Computed values

## orthorhombic InVO4
DFT-r2SCAN results
isochoric specific heat at 298 K: 0.477 J/(g K)